DFT results

orthorhombic LiPbCl3 (space group Cmcm, #63) was studied in hybrid DFT (HSE06), where its calculated least direct gap equals 4.90 eV.

Within hybrid DFT (HSE06), tetragonal Li2(BF4)F (space group I4_1/amd, #141) is found to have a calculated least direct gap of 10.25 eV.